Calculations on the etch step (*N)2(*NH)Si(NH2) + HBr(g) → (*N)2(*NH)SiBr + NH3(g) (HBr replacing NH2) on NH2/NH-terminated β-Si3N4(0001) (6.0 and 6.0 nm⁻², respectively) (periodic surface cell, 1.50 nm² in area) with transition-state theory on HSE06-D3(BJ)//r²SCAN+rVV10 (remark: r2SCAN+rVV10 missed its lab check on barriers; a higher saddle may lie on the way; the saddle covers only a later part of the step) yield a log10 of the rate constant of crossing the barrier in s⁻¹ (from the adsorbed state, 25 °C) of -20.9, a log10 of the rate constant of crossing the barrier in s⁻¹ (from the adsorbed state, 250 °C) of -6.3 and a log10 of the rate constant of crossing the barrier in s⁻¹ (from the adsorbed state, 600 °C) of 1.6.
With transition-state theory on HSE06-D3(BJ)//r²SCAN+rVV10 with a CCSD(T) cluster correction, we obtain for the etch step (*O)3Si(NH2) + HCl(g) → (*O)2SiCl(NH2) + *OH (HCl breaking the Si-O back bond) on α-cristobalite SiO2 cut along the (101) plane and hydroxylated to 4.9 Q³ Si–OH groups per nm² (simulation box with 1.63 nm² in-plane area) (remark: r2SCAN+rVV10 missed its lab check on barriers; a higher saddle may lie on the way; a proton is already shared or passed in the adsorbed state) a log10 of the rate constant of crossing the barrier in s⁻¹ (from the adsorbed state, 25 °C) of -19.9, a log10 of the rate constant of crossing the barrier in s⁻¹ (from the adsorbed state, 250 °C) of -5.9 and a log10 of the rate constant of crossing the barrier in s⁻¹ (from the adsorbed state, 600 °C) of 1.7.
Calculations on the reaction SiHCl2* → SiHCl* + Cl* (decomposition of an adsorbed fragment; the group's Cl moves to a surface Ge atom that is bonded to its site, and its Si atom bonds to a surface Ge atom that is bonded to its site) at neighbouring atoms of two dimers in one row (Ge-SiHCl2 and Ge-H) on Ge(001)-(2×1), bare except at the reaction site (slab model with a 2.56 nm² lateral cell) with transition-state theory on HSE06-D3(BJ)//r²SCAN+rVV10 (remark: r2SCAN+rVV10 missed its lab check on barriers; a state with two lone dangling bonds may have a lower, spin-polarized form; the reference surface relaxed to a lower form) yield a log10 of the rate constant of crossing the barrier in s⁻¹ (300 °C) of 4.5, a log10 of the rate constant of crossing the barrier in s⁻¹ (400 °C) of 5.7 and a log10 of the rate constant of crossing the barrier in s⁻¹ (500 °C) of 6.6.